Computed values

Within DFT (PBEsol), the (11-20) surface of FeCo6 (R-3m) (4.9 Å film) is found to have a magnetization M of 1.9 Bohr magnetons per atom. Within DFT (PBE), tetrataenite (NiFe) is found to have a magnetization M of 1.6 Bohr magnetons per atom. When Fe0.5Ni0.5 (alloy, Fm-3m) is measured, the saturation moment per atom is 1.56 μB (single crystal, 300 K, disordered, volume magnetization).